DFT results

According to a learned potential, amorphous Ga0.08As0.42Te0.105Se0.395 has a specific mass of 4.582 g/cm³, a number density of 33.799 atoms/nm³ and a MCN of 2.642.